| formula | system | theory | remark | result |
|---|---|---|---|---|
| surface reaction C2H5_ads → CH3CH_ads + H_ads on single-crystal Ru(0001) | - | harmonic transition-state theory on rev-vdW-DF2 | this method missed its lab check on barriers | log10 of the forward rate constant in s⁻¹ (200 °C) 11.6; log10 of the forward rate constant in s⁻¹ (300 °C) 11.9; log10 of the forward rate constant in s⁻¹ (400 °C) 12.1; log10 of the backward rate constant in s⁻¹ (300 °C, per site at unit coverages) 6.7 |
| the reaction OH* → H* + O* on Rh(211) precovered with 7.5 O per nm² | 1.07 nm² cell | harmonic transition-state theory on r²SCAN+rVV10//rev-vdW-DF2 | the same calculation in rev-vdW-DF2 missed its lab check on clean surfaces' barriers; the slab's lower magnetic state isn't used | log10 of the forward rate constant in s⁻¹ (200 °C) 0.7; log10 of the forward rate constant in s⁻¹ (300 °C) 2.9; log10 of the forward rate constant in s⁻¹ (400 °C) 4.4; log10 of the backward rate constant in s⁻¹ (300 °C, per site at unit coverages) 9.9 |
| the reaction Al(N(CH3)2)F* → AlF* + N(CH3)2* on Al-terminated RuAl(100) | - | harmonic transition-state theory on RPBE//rev-vdW-DF2 | - | log10 of the forward rate constant in s⁻¹ (200 °C) 3.4; log10 of the forward rate constant in s⁻¹ (300 °C) 5.2; log10 of the forward rate constant in s⁻¹ (400 °C) 6.5; log10 of the backward rate constant in s⁻¹ (300 °C, per site at unit coverages) 9.5 |
| reaction Mo(N(CH3)2)4* → Mo(N(CH3)2)3* + N(CH3)2* on Si-terminated tetragonal MoSi2(112) precovered with 15.7 Si per nm² | periodic surface cell of 1.65 square nanometres | harmonic transition-state theory on RPBE//rev-vdW-DF2 | the surface itself rearranges; the layer rearranges into a lower form than its reference; an adsorbed state may be short-lived; the barrier may be too high, as the path starts above the reactants' lowest state; the search may have missed a lower arrangement of the layer; the layer is metastable | log10 of the forward rate constant in s⁻¹ (200 °C) 7.3; log10 of the forward rate constant in s⁻¹ (300 °C) 8.4; log10 of the forward rate constant in s⁻¹ (400 °C) 9.1 |